First-principles data

Experiment gives BaO (Fm-3m) an electron affinity of 1 eV (single crystal, approximate value, optical). With r²SCAN, we obtain for the (110) surface of rock-salt BaO [Fm-3m] (ending in half a plane of BaO over BaO, from the bulk band edges) an E_vac − E_CBM of 0.81 eV.